Computed values

Q: What does MACE-MPA-0 (machine-learned potential) give for ScPtLi2 (space group No. 123) (at 10 GPa)?
A: The lowest optical phonon at the zone centre (negative if imaginary) is 95.17 cm⁻¹.

Task: estimate the rVV10 result for tin(IV) selenide (space group No. 166).
Answer: lowest optical phonon at the zone centre (negative if imaginary) 93.45 cm⁻¹